Hg1 Nb1 (space group P4/nmm, No. 129) by r2SCAN => energy of formation 0.16 eV per atom
Lu1 Ni1 O3 (space group P1̄, No. 2) by r2SCAN+U => energy of formation -2.37 eV per atom
Bi2SiO5 (space group Cmc21) by r2SCAN+rVV10 => energy of formation -2.05 eV per atom
Be1 C1 O3 (space group P4₁22, No. 91) by PBE0 => energy of formation -2.01 eV per atom [lab value: Be1 C1 O3 (phase not stated): formation enthalpy = -245 kcal/mol (298.15 K)]